Computed values

crystal, symmetry, method, VRH Poisson's ratio, polycrystalline longitudinal elastic wave velocity vl [km/s], shear sound speed (polycrystalline) [km/s], θD from elastic constants [K], observed
Fr2MoAgBr6, Fm-3m, optPBE-vdW, 0.326, 2.652, 1.346, 138.8, -
Sr2Ge, Fm-3m, DFT (LDA), 0.262, 3.793, 2.153, 218.6, -
B1 ScN, -, DFT-PBEsol, 0.191, 9.984, 6.169, 905.8, Debye temperature 721 K
Hf3TaO, Pm-3m, DFT-HSE06, 0.262, 4.664, 2.649, 337.5, -
W3Ir, Pm-3n, DFT-PBEsol, 0.315, 5.140, 2.670, 357.9, -
Mg2Pt6B, Fm-3m, DFT-HSE06, 0.361, 4.285, 1.998, 274.2, -
WSi, P213, DFT-r2SCAN, 0.252, 6.039, 3.477, 472.8, -
Cu3SbS4, P-43m, DFT-PBEsol, 0.363, 4.883, 2.266, 284.9, -
CsCl-type CsI, Pm-3m, DFT (LDA), 0.252, 2.459, 1.416, 134.2, "Poisson's ratio 0.26 (CsCl type), longitudinal speed of sound 2.225 km/s (CsCl type, 286 K, Hill average of single-crystal elastic constants, ultrasonic pulse), transverse speed of sound 1.276 km/s (CsCl type, 286 K, Hill average from single-crystal constants, ultrasonic pulse), Debye temperature 102 K (from measurements near half the Debye temperature)"
Hf3ZrN, Pm-3m, DFT-r2SCAN, 0.272, 4.698, 2.631, 331.3, -
Au8MnCu3, C2/m, DFT-PBEsol, 0.396, 3.610, 1.496, 202.5, -
CsPN2, Fd-3m, DFT-PBEsol, 0.205, 7.691, 4.683, 643.7, -
Cu3PTe4, P-43m, DFT-HSE06, 0.323, 3.809, 1.950, 219.9, -
Zr3In, Pm-3n, DFT-r2SCAN, 0.275, 4.911, 2.738, 321.6, -
Y3AlN, Pm-3m, PET-OMAD-S (machine-learned potential), 0.192, 6.100, 3.767, 447.3, -
BeGaB, F-43m, DFT-PBEsol, 0.203, 7.711, 4.709, 714.4, -